LiDy4Al2TaO12 (space group P-1), gap: G0W0 / the Bethe-Salpeter equation (on r2SCAN's bands) / BSE binding energy of the lowest singlet exciton 1.180 eV / energy of the first bright exciton relative to the lowest singlet exciton 148 meV / energy of the first non-dark singlet exciton relative to the lowest singlet 0.000 meV / total oscillator strength of the lowest bright exciton 0.11 per nm³ / oscillator strength of the first bright exciton along its strongest polarization direction 0.3 per nm³ / energy of the lowest singlet exciton relative to the lowest triplet 192.0 meV
calcium ferrite-type Al2CaO4 (space group No. 62) / r²SCAN / ion-clamped dielectric constant (r²SCAN) 3.34
Co2OsSi4 (space group I41/a) / r²SCAN / magnetic moment per atom 0.0 μB per atom
Pr2Fe2O3Te2 (space group I4/mmm) / r²SCAN / bulk modulus B_0 82 GPa
AlF3 (space group No. 63) / DD-r2SCANH / computed band gap 15.1 eV; vs measured: AlF3 (R-3c): band gap 11.0 eV (approximate value)
Cu2O3 (space group No. 43) / r2SCAN+U / magnetic moment per atom 0.0 μB per atom
Ta3ScO6 (space group No. 193) / r²SCAN / ΔH_f -2.9 eV/atom
Mg5Sn3C2N10 (space group No. 166) / r²SCAN / high-frequency relative permittivity 5.02 / frequency of the lowest Γ-point optical mode 14 cm⁻¹ / top of the phonon spectrum at Γ with the LO–TO correction applied 2300 cm⁻¹
Cu2MgSnSe4 (space group I-4) / r²SCAN / shear modulus G 23 GPa / Young modulus 60 GPa
CuHfSi2 (space group No. 129), start: r²SCAN / G₀W₀@r2SCAN / inelastic lifetime τ of 2 eV electrons in the G0W0 approximation 14.4 fs / G0W0 electron inelastic mean free path at 2 eV 7.8 nm / G0W0 hole lifetime at 2 eV 8.2 fs / inelastic mean free path (IMFP) of 2 eV holes from G₀W₀ 4.1 nm / G0W0 electron inelastic mean free path at 5 eV 1.5 nm
GaZnGeN3 (101) (space group No. 4) / r²SCAN / ionization energy 5.8 eV
Cu3Li (space group No. 221) / r²SCAN / magnetic moment per atom 0.0 μB per atom
CoFeWVSi2 (space group No. 26) / GGA-PBEsol / volume per atom 12 Å^3/atom
Bi2SbAsO8 (space group P-1) / r2SCAN+rVV10 with the gap of HSE06, with independent particles / largest principal refractive index in the long-wavelength limit 2.25 / E_0 (Wemple-DiDomenico model) 8.4 eV
SnAl2Se (space group No. 122) / r²SCAN / ΔH_f -0.3 eV/atom
Hf3TaWReB4 (space group Pm) / r²SCAN / shear modulus G 185 GPa / Young modulus 445 GPa
GaRhO3 (space group P63/mmc) / a fit to the RPA's screening (on r2SCAN's bands) / screening parameter μ 1.48 Å⁻¹
SnZr2MgSe6 (space group No. 146) / r2SCAN+rVV10 / D_calc 5.20 g cm⁻³ / energy relative to the most stable decomposition products 83 meV per atom / cohesive energy of the solid 4.60 eV/atom
Sn3MgGe4Te8 (space group No. 160) / HSE / computed band gap 0.5 eV
pyrochlore Ta2Ca2O7 / G0W0 with the Bethe-Salpeter equation (from r2SCAN) / computed optical energy gap from BSE on top of G0W0 4.30 eV / lowest direct exciton energy (G0W0+BSE) 4.30 eV / computed excitonic binding energy entering the optical bandgap 0.32 eV
SnPtO4 (space group No. 65) / HSE / computed band gap 1.4 eV
ordered BeTe0.25Se0.75 (space group No. 121) / r2SCAN+rVV10 / ΔH_f -0.8 eV/atom
NbHoO3 (space group No. 4) / r2SCAN+U (remark: 4f moments left out) / magnetic moment per atom 0.0 μB per atom
C2H4B7N7 (space group No. 6) / HSE / computed band gap 5.6 eV
Ag6MgLi (111) (space group No. 225) / r²SCAN / surface energy 0.9 J/m²
AlBaLiTe3 (space group No. 63) / r²SCAN / D_calc 4.81 g cm⁻³ / energy relative to the most stable decomposition products 67 meV per atom / cohesive energy of the solid 3.55 eV/atom
TaTmSr2O6 (space group No. 14) / HSE (remark: 4f levels left out) / computed E_g^dir 5.55 eV
TaFePb2O6 (110) (space group No. 107) / r²SCAN / surface energy 0.8 J/m²
In2CuLiTe4 (space group No. 82) / r²SCAN / ΔH_f -0.6 eV/atom
Ba3LaAlGeO8 (space group P21/m) / r²SCAN / bulk modulus B_0 77 GPa
ordered In0.75Ga0.25S (01-15) (space group No. 160) / r2SCAN+rVV10 (remark: may be polar) / surface energy 0.5 J/m²
YIn11N12 (space group P3m1) / r2SCAN+rVV10 / D_calc 6.80 g cm⁻³ / energy relative to the most stable decomposition products 26 meV per atom / cohesive energy of the solid 4.07 eV/atom / Fermi-level density of states 0.01 per eV per atom